[CrF5(H2O)]²⁻(aq) + F⁻(aq) ⇌ [CrF6]³⁻(aq) + H2O / PBE0-D3(BJ)/SMD//B3LYP-D4 with no outer waters (remark: the same calculation in ωB97M-V/SMD missed its lab check; the method's mean absolute error on like measurements is 8.8 log units) / log10 of the binding constant at 25 °C: 6.5
aqueous-phase conversion of [Ga(H2O)6]³⁺ to [Ga(C4H4O5)(H2O)3]⁺ by uptake of C4H4O5²⁻ and loss of 3 H2O, ligand, in any protonation state: L-malate / LC-ωPBE-D3(BJ)/SMD//B3LYP-D4 with no outer waters (remark: the same calculation in ωB97M-V/SMD missed its lab check; the method's mean absolute error on like measurements is 8.8 log units) / log10 of the binding constant at 25 °C: 25.2
aqueous-phase conversion of [In(H2O)6]³⁺ to [In(C2O4)(H2O)4]⁺ by uptake of C2O4²⁻ and loss of 2 H2O, ligand, in any protonation state: oxalate / r2SCAN-D4/SMD//B3LYP-D4 with 12 explicit outer waters (remark: the same calculation in ωB97M-V/SMD missed its lab check; the method's mean absolute error on like measurements is 1.9 log units) / log10 of the binding constant at 25 °C: 11.1
the aqueous equilibrium [Ru(HO2)(H2O)5]²⁺ + HO2⁻ ⇌ [Ru(HO2)2(H2O)4]⁺ + H2O, ligand, in any protonation state: peroxide / ωB97M-V/SMD//B3LYP-D4 with 12 explicit outer waters (remark: this method missed its lab check; the method's mean absolute error on like measurements is 1.8 log units) / log10 of the binding constant at 25 °C: 10.9 / standard Gibbs energy of reaction at 25 °C: -62.1 kJ/mol
complexation equilibrium [Sr(H2O)9]²⁺ + C2H6O7P2²⁻ ⇌ [Sr(C2H6O7P2)(H2O)5] + 4 H2O in water, ligand, in any protonation state: 1-hydroxyethane-1,1-diphosphonate / r2SCAN-D4/SMD//B3LYP-D4 with no outer waters (remark: the same calculation in ωB97M-V/SMD missed its lab check; the method's mean absolute error on like measurements is 8.8 log units) / log10 of the binding constant at 25 °C: 10.3
reaction [Hg(H2O)6]²⁺ + C3H4N2 ⇌ [Hg(C3H4N2)(H2O)5]²⁺ + H2O in aqueous solution, ligand, in any protonation state: imidazole / LC-ωPBE-D3(BJ)/SMD//B3LYP-D4 with no outer waters (remark: the same calculation in ωB97M-V/SMD missed its lab check; the method's mean absolute error on like measurements is 8.8 log units) / log10 of the binding constant at 25 °C: 9.4
aqueous-phase conversion of [Al(H2O)6]³⁺ to [Al(C6H4O2)(H2O)4]⁺ by uptake of C6H4O2²⁻ and loss of 2 H2O, ligand, in any protonation state: catecholate / r2SCAN-D4/SMD//B3LYP-D4 with no outer waters (remark: the same calculation in ωB97M-V/SMD missed its lab check; the method's mean absolute error on like measurements is 8.8 log units) / log10 of the binding constant at 25 °C: 40.0
aqueous complexation of the [Ag(H2O)5]⁺ cation by the C2H4NO2⁻ anion to produce [Ag(C2H4NO2)(H2O)3] + 2 H2O, ligand, in any protonation state: glycinate / ωB97M-V/SMD//B3LYP-D4 with no outer waters (remark: this method missed its lab check; the method's mean absolute error on like measurements is 8.1 log units; a structure keeps a stray imaginary mode) / log10 of the binding constant at 25 °C: 7.0 / standard Gibbs energy of reaction at 25 °C: -40.1 kJ/mol
complexation equilibrium [Pb(H2O)6]²⁺ + H2PO4⁻ ⇌ [Pb(H2PO4)(H2O)4]⁺ + 2 H2O in water, ligand, in any protonation state: phosphate / PBE0-D3(BJ)/SMD//B3LYP-D4 with no outer waters (remark: the same calculation in ωB97M-V/SMD missed its lab check; the method's mean absolute error on like measurements is 8.8 log units) / log10 of the binding constant at 25 °C: 6.4
complexation equilibrium [Cu(H2O)6]²⁺ + C2H4NO2⁻ ⇌ [Cu(C2H4NO2)(H2O)4]⁺ + 2 H2O in water, ligand, in any protonation state: glycinate / ωB97M-V/SMD//B3LYP-D4 with 12 explicit outer waters (remark: this method missed its lab check; the method's mean absolute error on like measurements is 1.8 log units) / log10 of the binding constant at 25 °C: 11.1 / standard Gibbs energy of reaction at 25 °C: -63.5 kJ/mol
reaction [Zn(H2O)6]²⁺ + C2H4N4 ⇌ [Zn(C2H4N4)(H2O)5]²⁺ + H2O in aqueous solution, ligand, in any protonation state: 3-amino-1,2,4-triazole / ωB97M-V/C-PCM//B3LYP-D4 with no outer waters (remark: the same calculation in ωB97M-V/SMD missed its lab check) / log10 of the binding constant at 25 °C: 3.0
reaction [Ru(NH3)4(H2O)2]²⁺ + NH3 ⇌ [Ru(NH3)5(H2O)]²⁺ + H2O in aqueous solution / r2SCAN-D4/SMD//B3LYP-D4 with 12 explicit outer waters (remark: the same calculation in ωB97M-V/SMD missed its lab check; the method's mean absolute error on like measurements is 1.9 log units) / log10 of the binding constant at 25 °C: 5.3